First-principles data

With DFT-r2SCAN, we obtain for a neutral Zn-on-Hg antisite (site 1 of 2) in HgZn2S3 (space group R3) (24-atom cell) an average outward relaxation of the first-neighbor shell around the defect of -0.174 angstrom and a largest displacement of a host atom of 0.238 angstrom.

Calculations on a neutral Co monovacancy (VCo) in Co3 Mo1 Rh3 Ta1 (space group P-6m2) (simulation box of 24 atoms) with DFT-r2SCAN yield an average outward relaxation of the first-neighbor shell around the defect of 0.000 angstrom and a largest displacement of a host atom of 0.074 angstrom.

Calculations on a neutral Mg vacancy in MgLa2CBi (space group P4/mmm) (40-atom cell) with DFT-r2SCAN yield an average outward relaxation of the first-neighbor shell around the defect of 0.223 angstrom and a largest displacement of a host atom of 0.223 angstrom.

With r2SCAN+D3(BJ), we obtain for a neutral Sn monovacancy (VSn) (site 2 of 4) in S3 Se2 Sn4 Te3 (space group P3m1) (simulation box of 36 atoms) (remark: doubtful: a reported test of magnetic order or of stability may not show what is said of it) an average outward relaxation of the first-neighbor shell around the defect of -0.015 angstrom and a largest displacement of a host atom of 2.046 angstrom.

Calculations on a neutral Cr monovacancy (VCr) in As1 Cr3 (space group Pm-3n) (simulation box of 32 atoms) with DFT-PBEsol yield an average outward relaxation of the first-neighbor shell around the defect of -0.028 angstrom and a largest displacement of a host atom of 0.115 angstrom.

With DFT-r2SCAN, we obtain for a neutral Ta monovacancy (VTa) (site 1 of 3) in As3 Mo1 P1 Ta3 (space group Cm) (simulation box of 24 atoms) an average outward relaxation of the first-neighbor shell around the defect of -0.070 angstrom and a largest displacement of a host atom of 0.129 angstrom.

Calculations on a neutral Fe monovacancy (VFe) in Fe4 W1 Zn1 (space group F-43m) (simulation box of 24 atoms) with DFT-r2SCAN yield an average outward relaxation of the first-neighbor shell around the defect of -0.161 angstrom and a largest displacement of a host atom of 0.218 angstrom.

Calculations on a neutral Zn monovacancy (VZn) in Ag3 La1 Zn2 (space group P6/mmm) (simulation box of 36 atoms) with DFT-r2SCAN yield an average outward relaxation of the first-neighbor shell around the defect of -0.050 angstrom and a largest displacement of a host atom of 0.119 angstrom.

Calculations on a neutral Se-on-Pt antisite (SePt) (next to 6 Se) in Pt2 S1 Se7 Sn2 (space group P1) (simulation box of 36 atoms) with r2SCAN+rVV10 yield an average outward relaxation of the first-neighbor shell around the defect of 0.146 angstrom and a largest displacement of a host atom of 0.164 angstrom.

With DFT-HSE06, we obtain for a neutral Zn-on-Cd antisite (ZnCd) (site 2 of 2) in Cd1 Se1 Te1 Zn1 (space group I212121) (simulation box of 32 atoms) an average outward relaxation of the first-neighbor shell around the defect of -0.134 angstrom and a largest displacement of a host atom of 0.153 angstrom.

Calculations on a neutral Si monovacancy (VSi) in Ga3 Ni1 Si2 Y3 (space group P31m) (simulation box of 27 atoms) with DFT-r2SCAN yield an average outward relaxation of the first-neighbor shell around the defect of -0.035 angstrom and a largest displacement of a host atom of 0.086 angstrom.

Calculations on a neutral Al monovacancy (VAl) (site 3 of 3) in ordered In0.25Al0.75As (space group P3m1) (simulation box of 32 atoms) with DFT-r2SCAN yield an average outward relaxation of the first-neighbor shell around the defect of 0.023 angstrom and a largest displacement of a host atom of 0.223 angstrom.

Calculations on a neutral Si-on-Li antisite (SiLi) in Li2 O4 Si1 Sr1 (space group I-42m) (simulation box of 32 atoms) with DFT-r2SCAN yield an average outward relaxation of the first-neighbor shell around the defect of 0.311 angstrom and a largest displacement of a host atom of 0.883 angstrom.

With DFT-r2SCAN, we obtain for a neutral Ga monovacancy (VGa) (site 3 of 4) in Ag1 Ga9 Y2 (space group P4/mmm) (simulation box of 24 atoms) an average outward relaxation of the first-neighbor shell around the defect of -0.052 angstrom and a largest displacement of a host atom of 0.321 angstrom.

With DFT-r2SCAN, we obtain for a neutral Ge monovacancy (VGe) in Ge1 Si1 Ta2 Ti2 (space group P4mm) (simulation box of 24 atoms) an average outward relaxation of the first-neighbor shell around the defect of -0.040 angstrom and a largest displacement of a host atom of 0.132 angstrom.

Calculations on a neutral V-on-Ta antisite (site 2 of 2) in TiTa2VC3 (space group R3m) (28-atom cell) with DFT-r2SCAN yield an average outward relaxation of the first-neighbor shell around the defect of -0.042 angstrom and a largest displacement of a host atom of 0.049 angstrom.

With DFT-r2SCAN, we obtain for a neutral Mo-on-Ta antisite (MoTa) (site 1 of 2) in Al1 Mo1 N2 Ta2 (space group P4/nmm) (simulation box of 48 atoms) an average outward relaxation of the first-neighbor shell around the defect of 0.005 angstrom and a largest displacement of a host atom of 0.058 angstrom.

Calculations on a neutral Sb monovacancy (VSb) in A15 Nb3Sb (simulation box of 32 atoms) with DFT-r2SCAN yield an average outward relaxation of the first-neighbor shell around the defect of -0.020 angstrom and a largest displacement of a host atom of 0.023 angstrom.

Calculations on a neutral Pd vacancy (site 5 of 5) in Pd12In3Sb (space group P4/mmm) (32-atom cell) with DFT-r2SCAN yield an average outward relaxation of the first-neighbor shell around the defect of -0.046 angstrom and a largest displacement of a host atom of 0.230 angstrom.

Calculations on a neutral Ni vacancy in Pt2NiCu5 (space group Pbam) (32-atom cell) with DFT-r2SCAN yield an average outward relaxation of the first-neighbor shell around the defect of -0.016 angstrom and a largest displacement of a host atom of 0.077 angstrom.

With DFT-r2SCAN, we obtain for a neutral Si monovacancy (VSi) (site 2 of 2) in C5 Mo1 Si2 Ta2 (space group P3m1) (simulation box of 40 atoms) an average outward relaxation of the first-neighbor shell around the defect of 0.166 angstrom and a largest displacement of a host atom of 0.178 angstrom.

Calculations on a neutral Y-on-Hf antisite (YHf) in Hf1 Mg1 O6 Y2 (space group R3) (simulation box of 40 atoms) with DFT-r2SCAN yield an average outward relaxation of the first-neighbor shell around the defect of 0.124 angstrom and a largest displacement of a host atom of 0.171 angstrom.

With DFT-PBEsol, we obtain for a neutral F monovacancy (VF) (site 3 of 3) in F7 Fr1 Y2 (space group Cmmm) (simulation box of 30 atoms) an average outward relaxation of the first-neighbor shell around the defect of -0.020 angstrom and a largest displacement of a host atom of 0.113 angstrom.

Calculations on a neutral Cs monovacancy (VCs) in Cs1 Rb1 Te1 (space group F-43m) (simulation box of 24 atoms) with DFT-r2SCAN yield an average outward relaxation of the first-neighbor shell around the defect of 0.094 angstrom and a largest displacement of a host atom of 0.220 angstrom.